Computed values

amorphous InGaZnO4 of low density (4.75 g/cm³), O atom (neighbours Ga at 1.82 Å (which has 4 O), Zn at 1.92 Å (4 O), In at 2.05 Å (5 O)), defect-free, quenched sample 3, 1 eV broadening, energy scale calibrated to ZnO's measured peak by r2SCAN with a full core hole (remark: such values missed their lab check; a learned potential made the glass) -> E_onset (O K-edge, σ = 0.25 Mb) 531.98 eV, centroid energy of the O K-edge absorption spectrum between 528 and 548 eV 538.88 eV, E_peak (O K-edge XAS, peak 1 of 4) 535.1 eV, O K-edge NEXAFS peak energy (2nd peak out of 4) 536.9 eV, O K-edge absorption peak energy (3rd of 4 peaks) 543.5 eV, energy of the 4th of 4 peaks in the oxygen K-edge X-ray absorption spectrum 545.4 eV
non-crystalline In–Ga–Zn oxide with [In]:[Ga]:[Zn] = 3:1:2, O atom (neighbours Zn at 2.00 Å (which has 4 O), Zn at 2.00 Å (4 O), Ga at 2.09 Å (5 O), In at 2.16 Å (6 O)), non-defective cell, melt-quench realization 1, spectrum broadened by 1 eV, photon energies calibrated using the experimental ZnO peak by r2SCAN with half a core hole (remark: such values missed their lab check; a learned potential made the glass) -> E_onset (O K-edge, σ = 0.25 Mb) 531.40 eV, centroid energy of the O K-edge absorption spectrum between 528 and 548 eV 538.88 eV, E_peak (O K-edge XAS, peak 1 of 4) 533.8 eV, O K-edge NEXAFS peak energy (2nd peak out of 4) 537.0 eV, O K-edge absorption peak energy (3rd of 4 peaks) 539.3 eV, energy of the 4th of 4 peaks in the oxygen K-edge X-ray absorption spectrum 541.8 eV
amorphous In-Ga-Zn oxide (In:Ga:Zn = 4:1:1), O atom (neighbours Ga at 1.81 Å (which has 4 O), Ga at 1.87 Å (4 O), Zn at 1.95 Å (4 O)), defect-free, quenched sample 2, 1 eV broadening, energy scale calibrated to ZnO's measured peak by LAK with a full core hole on r2SCAN geometries (remark: such values missed their lab check; a learned potential made the glass) -> E_onset (O K-edge, σ = 0.25 Mb) 532.65 eV, centroid energy of the O K-edge absorption spectrum between 528 and 548 eV 538.65 eV, photon energy hν of the single maximum in the O K-edge photoabsorption cross-section 536.4 eV
non-crystalline In–Ga–Zn oxide with [In]:[Ga]:[Zn] = 1:1:4, O atom (neighbours Ga at 1.84 Å (which has 3 O), Zn at 1.96 Å (4 O), In at 2.07 Å (6 O); 3.0 Å from the defect) at an O vacancy (charge 0; the missing O was bonded to 1 Ga and 2 Zn; nearest metals Zn at 1.5 Å, Ga at 1.6 Å, Zn at 1.8 Å, Zn at 3.4 Å and In at 3.6 Å), broadening = 1 eV, energy calibrated to expt. ZnO peak by LAK with a full core hole on r2SCAN geometries (remark: such values missed their lab check; a learned potential made the glass) -> E_onset (O K-edge, σ = 0.25 Mb) 531.25 eV, centroid energy of the O K-edge absorption spectrum between 528 and 548 eV 538.74 eV, E_peak (O K-edge XAS, peak 1 of 3) 534.1 eV, O K-edge NEXAFS peak energy (2nd peak out of 3) 537.1 eV, O K-edge absorption peak energy (3rd of 3 peaks) 543.1 eV